Calculated properties

We ran HSE06 on Bi on La's site in cubic La2O3 (Ia-3) (on the 8a site with 6 O neighbours at a mean 2.45 Å) and found that its Bi–O nearest-neighbour bond length for charge +2 is 2.15 Å, its distance of the Bi atom from the lattice site, charge +2 is 0.00 Å, its Bi–O nearest-neighbour bond length for charge 0 is 2.40 Å, its distance of the Bi atom from the lattice site, charge 0 is 0.01 Å, its Bi–O nearest-neighbour bond length for charge -2 is 2.36 Å and its distance of the Bi atom from the lattice site, charge -2 is 0.86 Å.
We ran r2SCAN-D4//ωB97X-D3(BJ) on the gas-phase ion-pair formation e⁻ + SiCpH → SiCp⁺ + H⁻ + e⁻ (remark: not checked against measurements) and found that its thermochemical threshold at 0 K is 7.39 eV.
We ran optB88-vdW//rev-vdW-DF2 on MoF$_{6}$* dissociation to MoF$_{5}$* + F* on Si/Mo(110) with 10.7 Si atoms/nm² (1.12 nm² cell) (remark: the same calculation in rev-vdW-DF2 missed its lab check on clean surfaces' barriers; the surface itself rearranges; only an estimate, as no saddle converged; further bonds break past the saddle) and found that its forward activation barrier from the adsorbed reactant is 0.11 eV and its E$_{a}$,app (from the gas-phase reactant) is -1.98 eV.
We ran r2SCAN-D4//ωB97X-D3(BJ) on the gas-phase dissociative electron attachment e⁻ + AlCl(NH2) → AlCl + NH2⁻ (remark: not checked against measurements) and found that its thermochemical threshold at 0 K is 2.12 eV.
We ran LAK on r2SCAN geometries on a Ga atom (bonded to 5 O; 3.77 Å from the defect) at an O vacancy holding two H (charge 0; as two H on metals; the missing O was bonded to 3 Zn; nearest metals Zn at 1.6 Å, Zn at 2.1 Å, Zn at 2.3 Å, Zn at 3.1 Å and In at 3.7 Å) in amorphous InGaZnO$_{4}$ generated with a cooling rate of 270 K/ps (remark: such values missed their lab check; a learned potential made the glass; the sign means little, as η is near 1) and found that its C_Q (e²qQ/h) of ⁷¹Ga is 17.0 MHz.
When the gas-phase reaction InH2(vinyl) → InH3 + C2H2 is calculated with r2SCAN-D4//PBE0-D3(BJ) (remark: not checked against measurements), the molar enthalpy of reaction, Δ_rH_m, at 298 K is 167.7 kJ mol⁻¹.
We ran HSE06 on an interstitial phosphorus atom (P$_{\mathrm{i}}$) in zircon-type hafnium orthosilicate (with the pure elements as reservoirs) (remark: a lower state may be missing; not checked against measurements) and found that its formation energy (charge -5, Fermi level at VBM) is 36.54 eV.
When the etch step (*O)3Si(CF3) + HF(g) + H2O(g) → (*O)2SiF(CF3) + *OH + H2O(g) (HF breaking the Si-O back bond, with H2O as the proton's relay) on single-silanol-terminated (101) surface of α-cristobalite SiO$_{2}$ with a hydroxyl density of 4.9 nm⁻² (1.63 nm² cell) is calculated with r2SCAN+rVV10, the post-reaction outward dipole of the simulation cell minus that of the pre-reaction surface (any gas-phase product excluded) is 0.43 e Å.